PBEsol+D3(BJ) run on ordered HgTe0.75Se0.25 [P-43m] finished: energy of mixing from HgTe and HgSe in the F-43m structure = 7.687 meV/atom